Formula & Case & Functional & Remark & Result \\
\hline
InGaZnO$_4$ quenched into the amorphous state at 3 K ps⁻¹ & In atom (bonded to 5 O and 1 H; to 6 O without the defect; 2.03 Å from the defect) at an O vacancy holding one H (charge +1; as H on metal; the missing O was bonded to 1 In and 2 Ga; nearest metals Ga at 1.5 Å, Ga at 2.0 Å, In at 2.5 Å, In at 3.2 Å and Ga at 3.6 Å) & HSE06 on r2SCAN geometries & such values missed their lab check, which had only other elements; a learned potential made the glass; includes a lasting rearrangement of the glass & quadrupole coupling constant C_Q of ¹¹⁵In -235 MHz \\
amorphous In-Ga-Zn-O (In:Ga:Zn = 10:1:1) & In atom (bonded to 6 O; 3.89 Å from the defect) at an O vacancy holding two H (charge 0; as two H on metals; the missing O was bonded to 3 In; nearest metals In at 1.7 Å, In at 2.3 Å, In at 2.3 Å, In at 3.1 Å and In at 3.6 Å) & HSE06 on r2SCAN geometries & such values missed their lab check, which had only other elements; a learned potential made the glass & quadrupole coupling constant C_Q of ¹¹⁵In 212 MHz \\
amorphous In-Ga-Zn oxide (In:Ga:Zn = 3:1:2) & In atom (bonded to 6 O; 2.62 Å from the defect) at interstitial H (charge -1; as H on metal; nearest metals Zn at 1.7 Å, Ga at 1.8 Å, In at 2.6 Å, Ga at 3.2 Å and Zn at 3.2 Å) & HSE06 on r2SCAN geometries & such values missed their lab check, which had only other elements; a learned potential made the glass; usually not the lowest form at this charge & quadrupole coupling constant C_Q of ¹¹⁵In -204 MHz \\
In$_2$O$_3$ in the amorphous state & In atom (bonded to 6 O at 2.10 to 2.36 Å), defect-free, quenched sample 2 & r2SCAN & such values missed their lab check, which had only other elements; a learned potential made the glass & quadrupole coupling constant C_Q of ¹¹⁵In -156 MHz; asymmetry η$_Q$ of the quadrupole coupling tensor 0.49 \\
amorphous In-Ga-Zn-O (In:Ga:Zn = 4:2:3) & In atom (bonded to 6 O; 3.92 Å from the defect) at an O vacancy holding one H (charge +1; as H on metal; the missing O was bonded to 1 In, 1 Ga and 1 Zn; nearest metals Ga at 1.8 Å, In at 2.1 Å, Zn at 2.4 Å, In at 3.2 Å and Zn at 3.3 Å) & r2SCAN & such values missed their lab check, which had only other elements; a learned potential made the glass & quadrupole coupling constant C_Q of ¹¹⁵In 188 MHz; asymmetry η$_Q$ of the quadrupole coupling tensor 0.78 \\
amorphous ternary oxide containing indium and gallium in a mole ratio of 3 to 1 & In atom (bonded to 6 O; 3.85 Å from the defect) at an O vacancy holding one H (charge +1; as H on metal; the missing O was bonded to 2 In and 2 Ga; nearest metals Ga at 2.0 Å, In at 2.1 Å, Ga at 2.3 Å, In at 2.7 Å and Ga at 3.3 Å) & LAK on r2SCAN geometries & such values missed their lab check, which had only other elements; a learned potential made the glass & quadrupole coupling constant C_Q of ¹¹⁵In -125 MHz \\
amorphous ternary oxide containing indium and gallium in a mole ratio of 1 to 1 & In atom (bonded to 6 O at 2.10 to 2.27 Å), defect-free, quenched sample 1 & HSE06 on r2SCAN geometries & such values missed their lab check, which had only other elements; a learned potential made the glass & quadrupole coupling constant C_Q of ¹¹⁵In 193 MHz \\
amorphous In-Ga-Zn-O (In:Ga:Zn = 2:1:1) & In atom (with a share of the trapped electrons; neighbours O at 2.16, 2.21, 2.22 and 2.34 Å; nearest metal In at 2.83 Å; 3.59 Å from the defect) at interstitial H (charge -1; as a hydroxyl; nearest metals Zn at 2.3 Å, In at 2.6 Å, In at 2.7 Å, In at 3.0 Å and In at 3.0 Å) & r2SCAN & such values missed their lab check, which had only other elements; a learned potential made the glass; it may ionize in a larger cell; metals trap two of the electrons, and in HSE06 such forms are almost never as stable as charge +1 & quadrupole coupling constant C_Q of ¹¹⁵In -212 MHz; asymmetry η$_Q$ of the quadrupole coupling tensor 0.57 \\
amorphous In-Ga-Zn oxide (In:Ga:Zn = 5:1:3) & In atom (bonded to 6 O; 2.69 Å from the defect) (the higher in coupling of 2 such) at interstitial H (charge +1; as a hydroxyl; nearest metals Zn at 2.2 Å, Ga at 2.5 Å, In at 2.7 Å, In at 2.7 Å and In at 2.7 Å) & LAK on r2SCAN geometries & such values missed their lab check, which had only other elements; a learned potential made the glass; the structure isn't a minimum in HSE06 & quadrupole coupling constant C_Q of ¹¹⁵In 225 MHz \\
amorphous In-Ga-Zn-O (In:Ga:Zn = 2:2:1) & In atom (bonded to 6 O; 3.34 Å from the defect) at interstitial H (charge -1; as a hydroxyl; nearest metals Zn at 2.5 Å, In at 2.7 Å, In at 2.8 Å, Ga at 2.9 Å and Zn at 2.9 Å) & HSE06 on r2SCAN geometries & such values missed their lab check, which had only other elements; a learned potential made the glass; it may ionize in a larger cell; metals trap two of the electrons, and in HSE06 such forms are almost never as stable as charge +1; includes a lasting rearrangement of the glass & quadrupole coupling constant C_Q of ¹¹⁵In 154 MHz \\
amorphous In-Ga-Zn-O (In:Ga:Zn = 2:1:2) & In atom (bonded to 6 O; 3.71 Å from the defect) at an O vacancy holding one H (charge +1; as H on metal; the missing O was bonded to 2 In and 2 Zn; nearest metals In at 2.1 Å, In at 2.3 Å, Zn at 2.5 Å, Zn at 3.1 Å and In at 3.7 Å) & r2SCAN & such values missed their lab check, which had only other elements; a learned potential made the glass & quadrupole coupling constant C_Q of ¹¹⁵In -354 MHz; asymmetry η$_Q$ of the quadrupole coupling tensor 0.73 \\
amorphous In-Zn oxide (In:Zn = 1:1) & In atom (bonded to 6 O; 3.83 Å from the defect) at interstitial H (charge +1; as a hydroxyl; nearest metals Zn at 2.4 Å, In at 2.5 Å, Zn at 2.6 Å, In at 2.7 Å and Zn at 2.7 Å) & LAK on r2SCAN geometries & such values missed their lab check, which had only other elements; a learned potential made the glass; includes a lasting rearrangement of the glass; the sign means little, as η is near 1 & quadrupole coupling constant C_Q of ¹¹⁵In 187 MHz \\
amorphous In-Ga oxide (In:Ga = 2:1) & In atom (bonded to 6 O at 2.05 to 2.45 Å), defect-free, quenched sample 2 & r2SCAN & such values missed their lab check, which had only other elements; a learned potential made the glass & quadrupole coupling constant C_Q of ¹¹⁵In 328 MHz; asymmetry η$_Q$ of the quadrupole coupling tensor 0.42 \\
amorphous ternary oxide containing indium and zinc in a mole ratio of 5 to 1 & In atom (bonded to 6 O; 3.21 Å from the defect) at interstitial H (charge -1; as H on metal; nearest metals In at 1.9 Å, In at 2.3 Å, Zn at 2.6 Å, Zn at 2.9 Å and In at 3.2 Å) & r2SCAN & such values missed their lab check, which had only other elements; a learned potential made the glass; usually not the lowest form at this charge & quadrupole coupling constant C_Q of ¹¹⁵In -299 MHz; asymmetry η$_Q$ of the quadrupole coupling tensor 0.14 \\
amorphous ternary oxide containing indium and zinc in a mole ratio of 2 to 1 & In atom (bonded to 6 O; 3.62 Å from the defect) at an O vacancy holding one H (charge +1; as H on metal; the missing O was bonded to 4 In; nearest metals In at 2.1 Å, In at 2.2 Å, In at 2.6 Å, In at 3.0 Å and In at 3.5 Å) & HSE06 on r2SCAN geometries & such values missed their lab check, which had only other elements; a learned potential made the glass; the sign means little, as η is near 1 & quadrupole coupling constant C_Q of ¹¹⁵In -59 MHz \\
amorphous In-Ga oxide (In:Ga = 1:5) & In atom (bonded to 5 O; 3.99 Å from the defect) at an O vacancy (charge +2; the missing O was bonded to 4 Ga; nearest metals Ga at 2.2 Å, Ga at 2.2 Å, Ga at 2.5 Å, Ga at 2.7 Å and Ga at 3.5 Å) & r2SCAN & such values missed their lab check, which had only other elements; a learned potential made the glass & quadrupole coupling constant C_Q of ¹¹⁵In 394 MHz; asymmetry η$_Q$ of the quadrupole coupling tensor 0.70 \\